First-principles data

1. ScSi (Cmcm), randomly placed Sc vacancies, 6.2 per 100 lattice sites, or 12% of the Sc sites, atoms at rest, averaged over directions: LDA + Kubo-Greenwood on PBEsol geometries (remark: not checked against measurements) ρ0 142 μΩ cm, concentration-normalised residual resistivity of the defects 23 μΩ cm per % of sites